Simulation summary

[vdW-DF2] MoOCl4 adsorbate on the clean (111) surface of copper, molecular adsorption, coverage 1.14 nm⁻² (remark: at best metastable, as a reacted form is lower in r2SCAN+rVV10): shortest bond from adsorbate Cl to surface Cu = 2.54 Å